Simulation summary

Zn0.8125Cd0.125Mg0.0625S0.3125Te0.6875/Al0.4375Ga0.5625As0.3125Sb0.6875 heterojunction grown on Hg0.25Mg0.75Se(110) | HSE06 with spin–orbit coupling (remark: this method failed a lab check: barrier for electrons) | CBO (second layer − the first layer): 0.301 eV
orthorhombic Sc2S3(001)/orthorhombic Ca2Ge(011) interface | r²SCAN+rVV10 with HSE06 band edges | VBO (film − the substrate): -1.30 eV | CBO (film − the substrate): -0.0618 eV
cuprite Cu2O(110)/tetragonal PbClF(001) interface | r²SCAN+rVV10 | W_sep: 0.682 J m-2 | minimum interfacial distance: 2.18 Å | interface dipole: 0.470 eV
3C-Ag(111)/low-temperature CrI3(0001) interface | r²SCAN+rVV10 (remark: this method failed a lab check: work of separation) | W_sep: 0.713 J m-2